Within DD-RSH-CAM, interstitial W in InAl7N8 in Cm (an ordered alloy) (remark: a lower state may be missing; a further charge may be stable; this method missed its lab check) is found to have a maximum stable charge state, q_max of 6 e and a lower limit of the stable charge states of 0.00 e. Si on Se's site in GeAsSe in Pnna was studied in DD-RSH-CAM (remark: a further charge may be stable), where its maximum stable charge state, q_max equals 2 e and its lower limit of the stable charge states equals -2 e.